At the r2SCAN+rVV10 level, a bilayer of PtSSe (S-Pt-Se from the bottom) on PtSSe (Se-Pt-S from the bottom) with its upper layer shifted 5/12 of the cell's long diagonal from AcB BcA stacking (sites lettered from the bottom, anions in capitals, AcB CaB is at 1/3) (remark: not checked against measurements) shows an energy relative to AcB CaB stacking of 15.19 meV per unit cell, a vdW gap d_vdW (atomic plane to atomic plane) of 2.902 Å and an electrostatic potential of the top vacuum region relative to the bottom one of -62.4 mV.